formula & system & functional & remark & H–B bond length at the defect (96-site supercell, single k-point) [Å] \\
\hline
zinc-blende boron nitride & complex formed by a H interstitial and a N vacancy, charge state +2, C_3v symmetry & HSE06 at r²SCAN's lattice & the H fills the vacancy & 1.447 \\